Computed values

r2SCAN+rVV10 predicts that SnS(100) [Pnma] grown on GaAs(110) [F-43m] has a work of separation of 0.340 J/m², a shortest distance across of 3.28 Å and an interface dipole of -0.327 eV. r2SCAN+rVV10 predicts that monolayer Sb₂Te₃ contacted by VTe₂ has a unrelaxed work of separation of 0.276 J/m², a spacing of 3.60 Å, a work function of the contact of 4.83 eV and a change of vacuum level on adding the sheet of -0.0801 eV. r²SCAN gives orthorhombic Bi₂O₁₂Re₃ in Aea2 a smallest cell that fits cubic LaAlO3(001) within 2% of 29 Å² and a strain at the best simple match to cubic LaAlO3(001) of 0.8 %. HSE06 with r2SCAN's spin-orbit shift predicts that the 2D heterostructure TeO₂/GaS has a calculated lower sheet's gap of 3.30 eV and a calculated upper sheet's gap of 3.67 eV. r2SCAN+rVV10 gives TiO₂(112) [I4₁/amd] grown on TlBr(110) [Pm-3m], coincidence cell 2 a work of separation of 0.304 J/m², a shortest distance across of 2.60 Å and an interface dipole of 0.709 eV. r²SCAN predicts that Ca3CdZr2Ti2O12 in P42 has a density of 4.85 g/cm³ and a cohesive energy of 6.38 eV/atom. r2SCAN+rVV10 gives MgF₂(100) [P4₂/mnm] grown on PbTi₃O₇(100) [P2₁/m] a work of separation of 0.364 J/m², a shortest distance across of 1.93 Å and an interface dipole of 0.838 eV. r2SCAN+rVV10 predicts that Ru(10-10) [P6₃/mmc] grown on Ba₂ZnBi₂(110) [Ibam] has a shortest distance across of 2.74 Å and an interface dipole of 2.69 eV. r2SCAN+rVV10 with HSE06 band edges predicts that BN(0001) [P6₃/mmc]/CuBS₂(103) [I-42d] has a valence offset (film less substrate) of -1.51 eV and a conduction offset (film less substrate) of 1.27 eV. r2SCAN+rVV10 gives NaF(100) [Fm-3m] grown on RbHoSe₂(10-14) [R-3m] a work of separation of 0.425 J/m², a shortest distance across of 2.32 Å and an interface dipole of -1.54 eV. r2SCAN+rVV10 with HSE06 band edges predicts that F-43m BeTe(110) on F-43m Li2AgSb(110) has a valence offset (film less substrate) of -1.50 eV and a conduction offset (film less substrate) of 0.223 eV. r2SCAN+rVV10 predicts that MgF₂(100) [P4₂/mnm] grown on CsHgF₃(100) [Pm-3m] has a work of separation of 0.689 J/m², a shortest distance across of 2.03 Å and an interface dipole of 1.98 eV. r2SCAN+rVV10 with HSE06 band edges gives Ir(001) bonded to ZrSiO₄(101) an electron barrier of 3.13 eV. r2SCAN+rVV10 with HSE06 band edges gives RbCl(100) [Fm-3m]/RbLaSe₂(10-14) [R-3m] a valence offset (film less substrate) of -2.96 eV and a conduction offset (film less substrate) of 0.465 eV. r2SCAN+rVV10 with HSE06 band edges gives NdAlO₃(10-14) [R-3c]/SiO₂(10-10) [P3₂21] (remark: 4f levels left out) a valence offset (film less substrate) of 1.47 eV and a conduction offset (film less substrate) of -0.719 eV. r2SCAN+rVV10 with HSE06 band edges gives BeO(10-10) [P6₃mc]/Mg₃NF₃(100) [Pm-3m] a valence offset (film less substrate) of -1.35 eV and a conduction offset (film less substrate) of 2.76 eV. r2SCAN+rVV10 predicts that Pnnm CaCl2(110) on Pnma SnSe(100) has a work of separation of 0.216 J/m², a shortest distance across of 3.33 Å and an interface dipole of -0.0459 eV. r2SCAN+rVV10 with HSE06 band edges predicts that a Ti₂AlN(0001) [P6₃/mmc]/SnO₂(100) [P4₂/mnm] Schottky contact (remark: this method failed a lab check: a barrier's change between two metals on one substrate) has an electron barrier of -0.531 eV and a hole barrier of 3.38 eV. r2SCAN+rVV10 with HSE06 band edges gives a Cu₂GeTe₃(010) [Imm2]/BaTe(100) [Fm-3m] Schottky contact (remark: this method failed a lab check: a barrier's change between two metals on one substrate) an electron barrier of 1.05 eV and a hole barrier of 0.991 eV. r²SCAN gives triclinic CdHg₃O₁₆PbSn₃Zn₄ in P1 a volume of 13.2 Å³/atom. r2SCAN+rVV10 with HSE06 band edges predicts that ZnS(110) [F-43m]/AgGaS₂(101) [I-42d] has a valence offset (film less substrate) of -0.424 eV and a conduction offset (film less substrate) of 0.709 eV. r2SCAN+rVV10 predicts that Bi₂O₃(10-1) [P2₁/c] grown on LaSeF(0001) [P6₃/mmc] has a work of separation of 0.520 J/m² and a shortest distance across of 2.41 Å. r2SCAN+rVV10 gives Rb₂PtC₂(11-20) [P-3m1] grown on Mg₄Ta₂O₉(0001) [P-3c1] a work of separation of 1.22 J/m², a shortest distance across of 2.26 Å and an interface dipole of 0.986 eV. HSE06 with spin–orbit coupling gives Si/Ge0.96875Sn0.03125 on Si0.955Ge0.045(001) an electron barrier from the first layer into the second of 0.406 eV, a hole barrier from the first layer into the second of -1.11 eV, a calculated first layer's gap of 1.09 eV and a calculated second layer's gap of 0.393 eV. r2SCAN+rVV10 gives Ta₃Al₂C(110) [P4₁32] grown on Sr₂SnS₄(010) [Ama2] (remark: this method failed a lab check: work of separation) a work of separation of 1.96 J/m². r2SCAN+rVV10 gives Ni₃Se₂(10-11) [R32] grown on BaSnO₃(100) [Pm-3m], coincidence cell 3 a shortest distance across of 2.01 Å and an interface dipole of 0.0221 eV. HSE06 with spin–orbit coupling predicts that GaAs0.1875Sb0.8125/In0.5625Al0.4375As on In0.8125Ga0.1875As(001) has an electron barrier from the first layer into the second of -0.191 eV, a hole barrier from the first layer into the second of 0.731 eV, a calculated first layer's gap of 0.561 eV and a calculated second layer's gap of 1.10 eV. r2SCAN+rVV10 predicts that ScGe(001) [Cmcm] grown on AlN(10-10) [P6₃mc] has a shortest distance across of 2.13 Å and an interface dipole of 0.113 eV. r2SCAN+rVV10 with HSE06 band edges predicts that KZnF₃(100) [Pm-3m]/ZrO₂(001) [P4₂/nmc] has a valence offset (film less substrate) of -0.268 eV and a conduction offset (film less substrate) of 0.417 eV. r2SCAN+rVV10 with HSE06 band edges predicts that InAs(110) [F-43m]/LaYO₃(001) [Pnma] has a valence offset (film less substrate) of 2.13 eV and a conduction offset (film less substrate) of -3.94 eV. r2SCAN+rVV10 predicts that Fm-3m NaCl(110) on P4mm PbTiO3(100), fit 2 has a work of separation of 0.742 J/m², a shortest distance across of 2.35 Å and an interface dipole of 0.287 eV. r2SCAN+rVV10 predicts that CaS(100) [Fm-3m] grown on ZnSe(100) [F-43m] has a work of separation of 0.808 J/m², a shortest distance across of 2.38 Å and an interface dipole of -1.22 eV.